- hexagonal La2O3: DFT-PBEsol a-axis length 3.905 Å, lattice parameter c 6.036 Å; vs observed: a = 3.938, c = 6.136 Å (hexagonal, precipitate in Ti alloy)
- Ni3Ga2Sb2 (space group C2/m): DFT (LDA) (remark: doubtful: it includes the strain energy of another functional's geometry) formation energy from the elements -0.19 eV atom⁻¹
- monoclinic Pd3NiIr4Ge3Si5 (space group Pm): PET-OMat-S (machine-learned potential) Voigt–Reuss–Hill shear modulus 68.51 GPa, Hill-averaged Young's modulus 180.4 GPa, highest Γ-point phonon frequency of the simulation cell 396.5 1/cm, formation energy referenced to the Pm phases of Ir4Ni4Ge3Si5 and Ir4Pd4Ge3Si5 8.262 meV atom⁻¹
- monoclinic Mo2W2S5Te3 (space group Cm): PET-OMat-S+D3(BJ) (machine-learned potential) formation energy from the elements -0.65 eV atom⁻¹
- Hg2SSe (space group P3m1), P substituting for Se (site 2 of 3), 1 in 9: DFT-PBE calculated E_LUMO − E_HOMO 0.000 eV
- (111) Pd surface, film thickness 9.0 Å: DFT-PBEsol electronic density of states near the Fermi level (within about 0.2 eV) 2.209 states/eV per atom
- trigonal Al6Cu2NiCo (space group P3m1): DFT-PBEsol a-axis length 4.041 Å, lattice parameter c 9.821 Å, crystal density 4.862 g cm⁻³, ⟨dNN⟩ 2.416 Å, minimum nearest-neighbour distance 2.371 Å
- (10-10) trigonal Al6SbAs5 surface (space group P31m), film thickness 6.1 Å: DFT-PBE ionisation energy 5.11 eV
- (0001) ilmenite SnMgO3 surface, film thickness 14.1 Å: PBE+D3(BJ) (remark: doubtful: it includes the strain energy of another functional's geometry) surface formation energy 1.23 J m-2
- (001) monoclinic TiSiGe surface (space group P2/c), film thickness 12.0 Å: DFT-r2SCAN surface formation energy 1.70 J m-2
- ScPb2NbO6 (space group Amm2): DFT-r2SCAN (remark: doubtful: it includes the strain energy of another functional's geometry) formation energy from the elements -2.53 eV atom⁻¹
- Fe2Ni (space group P-3m1), (10-11) surface, 4.0 Å film: EAM (force field) surface formation energy 1.56 J m-2
- zinc-blende CdSe (space group F-43m): PBE+D4 calculated min. direct gap 0.566 eV; vs observed: band gap = 1.7 eV (sphalerite, 300 K, direct)
- rutile CrO2 (space group P42/mnm), point defect Fe_Cr, Fe doping level: 25%: PBE+U electronic density of states near the Fermi level (within about 0.4 eV) 0.250 states/eV per atom, spin polarisation in the vicinity of the Fermi level 97.84 %, total magnetic moment per cell 10 Bohr magnetons, largest atomic spin magnetic moment 3.738 Bohr magnetons
- GeSe, point defect Tl_Ge in a sheet, Tl doping level: 5.56%: DFT-PBE (remark: doubtful) work function Φ 4.42 eV
- InAgCs2Cl6 double perovskite (space group Fm-3m): DFT-r2SCAN (remark: doubtful: it includes the strain energy of another functional's geometry) formation energy from the elements -1.68 eV atom⁻¹
- (110) L10 FeNi surface (space group P4/mmm), film thickness 10.7 Å: DFT-PBEsol work function Φ 4.67 eV
- Ti2N2O (space group Cmc21), (110) surface, 10.4 Å film: PBE+U (remark: doubtful: it includes the strain energy of another functional's geometry) surface formation energy 0.69 J m-2
- monoclinic ZrHfGe2Si2N8 (space group Pm): DFT-PBEsol average electron effective mass 0.39 m_e
- Na2TaSbO6 (space group R-3): SevenNet-0 (machine-learned potential) cell volume per atom 12.0 Å^3/atom
- GaAlSb2 (space group R3m), neutral Ga-on-Sb antisite (next to 3 Al and 1 Ga), 28-atom cell, from the pure elements: DFT-r2SCAN (remark: doubtful: it includes the strain energy of another functional's geometry) E_f 2.12 eV
- orthorhombic Ta10Ge3Si3 (space group Fmm2), point defect V_Ta⁰ (next to 2 Ge, 3 Si and 6 Ta), supercell size: 32 atoms, reference: pure elements: DFT-PBE E_f 2.62 eV
- Hf2S3Te (space group P3m1), neutral S vacancy (site 2 of 3), 24-atom cell, from the pure elements: SevenNet-0 (machine-learned potential) (remark: doubtful: it includes the strain energy of another functional's geometry) E_f 3.44 eV
- (11-20) trigonal AlInPSb surface (space group P3m1), film thickness 6.4 Å: r²SCAN+D3(BJ) electron affinity (EA) 4.61 eV